## InAlGaN3 (Cm)
DFT (LDA) results
electron effective mass m*: 0.18 m0

## thenardite (Na2SO4) (Fddd)
PBE+D3(BJ) results
electron effective mass m*: 0.53 m0

## ordered In0.625Ga0.125Al0.25N (Cm), -1.2% biaxial strain parallel to (001)
DFT-r2SCAN results
electron effective mass m*: 0.13 m0

## ordered W0.25Mo0.75Se0.25Te1.75 (P3m1), +1.5% biaxial strain parallel to (0001)
rVV10 results
remark: doubtful: the gap is so narrow that the bands may be inverted
electron effective mass m*: 0.51 m0

## monoclinic ZrO2 (P21/c), -2% uniaxial strain along [001]
DFT (LDA) results
remark: doubtful
electron effective mass m*: 1.46 m0

## GaAl3N4 (P3m1), +3% biaxial strain in the (0001) plane
mBJ results
electron effective mass m*: 0.31 m0

## alpha-quartz SiO2 (P3221), +1% biaxial strain in the (0001) plane, other dimensions held
DFT-PBE results
electron effective mass m*: 0.83 m0
experiment: SiO2 (amorphous): electron mass = 0.5 m_e (film, tunnelling effective mass, thermally grown thin oxide, Fowler-Nordheim tunnelling)

## ordered Cd0.75Zn0.25S0.5Se0.5 (Cmm2)
DFT-PBE results
electron effective mass m*: 0.10 m0